amorphous InGaZnO4 quenched at 270 K/ps, In atom (with a share of the trapped electrons; neighbours O at 2.07, 2.09 and 2.21 Å; nearest metal Zn at 2.63 Å; 1.83 Å from the defect) at an O vacancy holding one H (charge -1; as H on metal; the missing O was bonded to 2 In, 1 Ga and 1 Zn; nearest metals Zn at 1.8 Å, In at 1.8 Å, Ga at 1.9 Å, In at 2.7 Å and Ga at 3.3 Å)
functional: r2SCAN meta-GGA
remark: such values missed their lab check, which had only other elements; a learned potential made the glass; it may ionize in a larger cell; metals trap two of the electrons, and in HSE06 such forms are almost never as stable as charge +1; includes a lasting rearrangement of the glass
quadrupole coupling C_Q of ¹¹⁵In: -343 MHz
field-gradient asymmetry η: 0.60

B on Se's site in free-standing monolayer 2H-WSe2
functional: HSE06 hybrid DFT
remark: such sites, shapes and spins missed their lab check
net spin moment (charge -1): 0.0 μB
distance from the B atom to its nearest neighbour, W (charge -1): 2.13 Å
Bader charge of the B atom (charge -1): -0.43 e

atomic F adsorbed on hydroxylated tetragonal SrTiO3(001), SrO-ended, with 3.3 OH that bridge two Sr and 3.3 lattice OH per nm², coverage of 0.83 nm⁻²
functional: rev-vdW-DF2//r²SCAN+rVV10
remark: not checked against measurements; the real surface's reconstruction is left out; the surface is metastable, as it has a lower form; a bond of the surface opens
adsorption energy (negative if bound): -3.21 eV
adsorption energy (against half a free F2 molecule): -2.04 eV

H-terminated Si0.5Ge0.5(100)-(2×1) (one H per dimer atom), reaction Si2H6 → SiH2(SiH3)* + H* (opening one of the surface's Si-Ge bonds), 1.22 nm² periodic slab, gas held at 10 Pa
functional: transition-state theory on ωB97M-V//r²SCAN+rVV10
remark: r2SCAN+rVV10 missed its lab check on sticking probabilities; one random arrangement of the alloy; with estimated vibrations
log10 of the net rate per site in s⁻¹, ignoring competing reactions (150 °C): -19.6
log10 of the net rate per site in s⁻¹, ignoring competing reactions (250 °C): -15.6
log10 of the net rate per site in s⁻¹, ignoring competing reactions (350 °C): -12.8
log10 of the net rate per site in s⁻¹, ignoring competing reactions (450 °C): -10.8

clean Ru(0001) surface, band of the symmetric Ru-N stretch of N bonded to two C and two Ru (mixed with the motion of the slab's own bonds; one mode per cell) at the reacting site before the step NMe2* + H* → HNMe2 (earlier: HNMe2 dissociates at a bond to H), cell area 1.0 nm²
functional: DFT (PBEsol)
mean length of the stretching bonds: 2.112 Å

Ir2 cluster on Pt(111), lowest total energy among the structures sampled, no cluster-surface reaction
functional: RPBE
remark: the same calculation in r2SCAN+rVV10 missed its lab check
binding energy per atom against isolated adatoms (positive if bound): 0.44 eV
energy to detach one atom as an isolated adatom: 0.88 eV
energy per atom relative to the bulk metal: 1.78 eV
binding energy per atom against free atoms (positive if bound): 4.75 eV

gas-phase dissociative ionization e⁻ + SiMe2(OSiH3) → SiMe2 + SiH3O⁺ (rearranged) + 2 e⁻
functional: r²SCAN-D4//ωB97X-D3(BJ)
remark: not checked against measurements
thermochemical threshold energy at 0 K: 11.06 eV

OH-terminated amorphous SiO2 (4.1 OH nm⁻²), reaction [C2H3O2]* + Ru(EtCp)(dmpd) → dmpd* + [C2H3O2]Ru(EtCp) (Ru(EtCp)(dmpd) = (2,4-dimethylpentadienyl)(ethylcyclopentadienyl)ruthenium) at a full inhibitor layer of acetic acid (bound by AcOH + OH* → C2H3O2* + H2O; 3.4 per nm²), less one molecule per cell,, 1.45 nm² supercell
functional: rev-vdW-DF2//r²SCAN+rVV10
remark: not checked against measurements; a higher saddle may lie on the way; from a constrained structure, not a true saddle; one patch of a glass that a learned potential made; the slab has a lower form
transition-state energy (relative to the separated reactants): 3.59 eV
activation barrier (from the adsorbed state): 4.30 eV

amorphous gallium-zinc oxide (1:2 Ga:Zn), O atom (bonded to 2 Ga and 2 Zn; 3.55 Å from the defect) at an O vacancy (charge 0; the missing O was bonded to 1 Ga and 3 Zn; nearest metals Zn at 1.5 Å, Ga at 1.7 Å, Zn at 2.0 Å, Zn at 3.1 Å and Zn at 3.2 Å)
functional: r2SCAN meta-GGA
remark: such values missed their lab check; a learned potential made the glass
quadrupole coupling C_Q of ¹⁷O: 2.43 MHz
field-gradient asymmetry η: 0.78

gaseous BaS⁻, doublet, anion of: barium monosulfide
functional: ωB97X-D3(BJ)
Ba-S distance: 2.543 Å

organosilicate glass (SiCOH) with one methyl group to three Si (modelled as Si30C10O55H30), reaction Si-O + HF → Si-F + H-O of one molecule with one Si-O bond, at one 1.64 Å bond picked for a low transition state, with the attacked Si bonded to 3 O and 1 C, and the leaving O to 2 Si at an angle of 124° to the bond, at the transition state
functional: r²SCAN+rVV10
remark: the glass is a bond-switching model
Bader charge of the attacked Si: 3.15 e
Bader charge of the leaving O: -1.56 e
Bader charge of the molecule's F: -0.81 e
Bader charge of the transferred H: 0.69 e

amorphous Si3N4 with 4.3 NH2 and 4.3 NH per nm², with adsorbed HBr, molecular adsorption, coverage 0.86 nm⁻²
functional: rev-vdW-DF2//r²SCAN+rVV10
remark: not checked against measurements; one small patch, and a learned potential made the glass; the surface is metastable, as it has a lower form; at best metastable, as a reacted form is lower in r2SCAN+rVV10
adsorption energy (negative if bound): -0.31 eV